We ran r2SCAN+rVV10 on H₂ on Si-CH₃-terminated α-cristobalite SiO₂(101) (4.9 Si-CH₃ per nm²) (molecular adsorption, coverage 0.61 nm⁻²) and found that its deformation energy of the surface is 0.00 eV, its deformation energy of the adsorbate is 0.00 eV, its interaction energy of the deformed adsorbate and surface is -0.05 eV, its nonlocal dispersion term of the adsorption energy is -0.03 eV, its zero-point energy change on adsorption is 0.05 eV and its highest harmonic wavenumber of the adsorbate is 4389 cm-1.